Simulation summary

crystal  symmetry  case  method  remark  bulk modulus K [GPa]
Au5Ni4  I4/mmm, tetragonal  -  SevenNet-0 (machine-learned potential)  doubtful: it relaxed to a cell whose proportions differ from the given one's by over 8%  153
Al2Te3  Imm2  -  CHGNet 0.3.0 (machine-learned potential)  -  21
HfKS2  R-3m, rhombohedral  -  PET-OMAD-S (machine-learned potential)  -  64
CdPd2MgSr  I-4m2, tetragonal  -  DFT (PBEsol)  -  68
magnesium telluride  R-3m, rhombohedral  -  DFT-LDA  -  25
Mn3FePt2Ni6  Pmm2  -  MACE-MPA-0 (machine-learned potential)  -  176
InHOSe  P21/m  -  r2SCAN meta-GGA  -  41
PbBi2SnO6  R3, rhombohedral  -  MACE-MPA-0 (machine-learned potential)  -  63
PdCs2F6  Fm-3m, cubic  -  HSE06 hybrid DFT  -  15
GaBN2  R3m, rhombohedral  -  PET-OMat-S (machine-learned potential)  -  228
MnCu2Pt2  R-3m, rhombohedral  using the Pt2Cu2Al cell parameters  r2SCAN meta-GGA  -  187
MgZn4S3Se2  Imm2  -  PET-OMat-S (machine-learned potential)  -  60